Computed values

According to PBEsol, copper at the cobalt position in Ni3CoO4 in P2/m (1 in every 4 substituted) has a net μ_spin per cell of 2.001 μB and a highest spin moment of any atom of 2.291 μB.

According to r²SCAN, the AlCoAg (110) surface in I4mm (thickness t = 10.2 Å) has a work function Φ of 4.66 eV.